Calculated properties

Within PET-OMAD-S (machine-learned potential), Sb2B3N5 [R3m] is found to have a lowest Γ-point phonon frequency excluding acoustic modes (imaginary reported as negative) of -33.95 cm-1.